Computed values

According to r2SCAN+rVV10, SiHCl3 on clean GaN(10-10) (adsorbed as the whole molecule, 1.01 per square nanometre) (remark: at best metastable, as a reacted form is lower in r2SCAN+rVV10) has a surface deformation energy of 0.03 eV, a deformation energy of the adsorbate of 0.04 eV, an adsorbate-slab interaction energy, excluding deformation energies of -0.81 eV, a nonlocal correlation contribution to the adsorption energy (dispersion) of -0.35 eV, a change in zero-point vibrational energy on adsorption of 0.01 eV and a largest harmonic wavenumber of the adsorbed species of 2356 1/cm.
According to r2SCAN+rVV10, AsH3 on clean AlN(10-10) (adsorbed as the whole molecule, 1.08 per square nanometre) (remark: at best metastable, as a reacted form is lower in r2SCAN+rVV10) has a surface deformation energy of 0.11 eV, a deformation energy of the adsorbate of 0.10 eV, an adsorbate-slab interaction energy, excluding deformation energies of -1.16 eV, a nonlocal correlation contribution to the adsorption energy (dispersion) of -0.19 eV, a change in zero-point vibrational energy on adsorption of 0.07 eV and a largest harmonic wavenumber of the adsorbed species of 2294 1/cm.
At the r2SCAN+rVV10 level, Hf(NEtMe)4 adsorbed on Ge(100)-(2×1), with one OH and one H on each dimer, and every OH on the same side of the row (adsorbed as the whole molecule, 0.39 per square nanometre) (remark: at best metastable, as a reacted form is lower in r2SCAN+rVV10) shows a surface deformation energy of 0.16 eV, a deformation energy of the adsorbate of 0.68 eV, an adsorbate-slab interaction energy, excluding deformation energies of -2.13 eV and a nonlocal correlation contribution to the adsorption energy (dispersion) of -0.77 eV.
At the r2SCAN+rVV10 level, Zr(NMe2)4 adsorbed on aminated monoclinic HfO2(001), with 3.8 bridging NH2 and 3.8 bridging OH per nm² (adsorbed as the whole molecule, 0.95 per square nanometre) (remark: partly dissociated, with a bond stretched by over 18%; the surface is metastable, as it has a lower form) shows a surface deformation energy of 1.04 eV, a deformation energy of the adsorbate of 2.60 eV, an adsorbate-slab interaction energy, excluding deformation energies of -5.18 eV and a nonlocal correlation contribution to the adsorption energy (dispersion) of -1.14 eV.
At the r2SCAN+rVV10 level, SiH(NMe2)3 adsorbed on bare GaAs(110) (adsorbed as the whole molecule, 0.74 per square nanometre) shows a surface deformation energy of 0.41 eV, a deformation energy of the adsorbate of 0.65 eV, an adsorbate-slab interaction energy, excluding deformation energies of -2.08 eV and a nonlocal correlation contribution to the adsorption energy (dispersion) of -0.63 eV.